Simulation summary

TaSi2 (P6222), In on Ta's site by RPBE on r²SCAN geometries (remark: not checked against measurements) -> solution energy (against bulk In and bulk Ta) 4.83 eV
W (Pm-3n), interstitial I, most stable site, I next to 9 W, host W displaced off the lattice sites, I taken from HI with release of H2 by RPBE on rescaled r²SCAN geometries (remark: not checked against measurements; the small cell strains the interstitial, raising its energy) -> solution energy (without zero-point energy) 11.74 eV, solution energy (with zero-point energy from r2SCAN) 11.77 eV
Mo3 Si1 (Pm-3n, cubic), point defect Be_i by PBEsol on r²SCAN geometries (remark: not checked against measurements) -> solution energy (against bulk Be) 4.51 eV
interstitial Co in amorphous WO3, charge +2, Fermi level at mid-gap, mean over cells' lowest sites by r2SCAN (remark: not checked against measurements; a learned potential made the glass; the glass settled further in some cells) -> solution energy (against bulk Co) -3.03 eV, solution energy (against a free Co atom) -7.66 eV